Compound, Case, Theory, Remark, Result
In-Zn-O in the amorphous phase (In:Zn at. ratio 1:5), "O atom (bonded to 4 Zn; 2.53 Å from the defect) at interstitial H (charge -1; as H on metal; nearest metals Zn at 1.6 Å, Zn at 1.6 Å, Zn at 2.6 Å, Zn at 2.7 Å and Zn at 2.9 Å)", HSE06 on r2SCAN geometries, such values missed their lab check; a learned potential made the glass; the structure isn't a minimum in HSE06; usually not the lowest form at this charge; includes a lasting rearrangement of the glass, ¹⁷O C_Q 2.65 MHz
a-InGaZnO (In:Ga:Zn = 4:2:3), "O atom (neighbours Ga at 1.85 Å (which has 5 O), Zn at 1.89 Å (4 O), Ga at 1.89 Å (4 O)), defect-free, melt-quenched sample 6, broadened by 1 eV, energy scale aligned to the experimental peak of ZnO", r2SCAN with a full core hole, not checked against measurements; a learned potential made the glass, O K-edge XAS peak cross-section (1st of 2 peaks) 0.99 Mb; σ_abs at O K-edge peak 2 of 2 1.13 Mb
isolated Al adatom at the B-type step (triangular microfacet) on Pt(111), -, transition-state theory on RPBE with PBEsol's prefactor, the same calculation in r2SCAN+rVV10 missed its lab check on barriers; the program warned about an electronic state, step-down hop rate per path at 25 °C 3.2e+06 s⁻¹; step-down hop rate per path at 100 °C 5.5e+07 s⁻¹; step-down hop rate per path at 250 °C 1.4e+09 s⁻¹; step-down hop rate per path at 400 °C 8.4e+09 s⁻¹
(0001) LaF₃ surface, "ligand transfer F* + SiHCl3 → Cl* + SiHFCl2, which hands Cl to a top La atom (originally bonded to 9 F), lateral cell area of 1.33 nm²", HSE06-D3(BJ)//r2SCAN+rVV10, r2SCAN+rVV10 missed its lab check on barriers; a higher saddle may lie on the way; other bonds change too, "intrinsic activation energy (relative to the adsorbed reactant) 0.16 eV; saddle-point energy relative to the separated reactants -0.72 eV; activation energy of the reverse reaction, measured from the adsorbed products 0.52 eV"